DFT results

## B₆Sb₅P [No. 157]
r2SCAN meta-GGA results
harmonic average of the effective mass of holes over crystal directions: 0.287 m₀
Γ-point frequency of the computational cell's topmost phonon branch: 687.7 cm-1
excess enthalpy over a mechanical mixture of P63mc BP and P63mc BSb: 37.30 meV atom⁻¹

## SrLaNaSSe₂ [No. 63]
vdW-DF-C09 results
harmonic average of the effective mass of holes over crystal directions: 0.870 m₀

## Rb2CuAuO4 [Amm2]
r²SCAN+D3(BJ) results
remark: doubtful
harmonic average of the effective mass of holes over crystal directions: 2.225 m₀

## AgNa2YCl6 [R3]
TASK results
remark: doubtful
harmonic average of the effective mass of holes over crystal directions: 3.672 m₀

## SrSnWO6 [P312]
DFT-LDA results
remark: doubtful
harmonic average of the effective mass of holes over crystal directions: 6.247 m₀

## ordered BaSe₀.₂₅Te₀.₇₅ [No. 65]
r2SCAN meta-GGA results
harmonic average of the effective mass of holes over crystal directions: 0.458 m₀

## CsRbCa2As2 [P4mm]
DFT-LDA results
harmonic average of the effective mass of holes over crystal directions: 0.737 m₀

## LiO₂Cl [No. 15]
PBEsol+D3 results
harmonic average of the effective mass of holes over crystal directions: 2.256 m₀